According to PBEsol on rescaled r2SCAN geometries, the W_Cu-N_i pair in Cu (space group Fm-3m) (108-atom host supercell) (remark: not checked against measurements) has a binding energy of the lowest-energy configuration found (positive = attractive) of 1.316 eV.